Simulation summary

compound; system; functional; remark; nuclear quadrupole coupling constant C_Q of ¹⁷O [MHz]
low-density amorphous InGaZnO4 (4.75 g/cm³); "O atom (bonded to 3 In; 3.08 Å from the defect) at interstitial H (charge +1; as a hydroxyl; nearest metals Ga at 2.5 Å, In at 2.8 Å, In at 2.9 Å, In at 3.0 Å and In at 3.0 Å)"; LAK on r2SCAN geometries; "such values missed their lab check; a learned potential made the glass; includes a lasting rearrangement of the glass; the sign means little, as η is near 1"; 3.99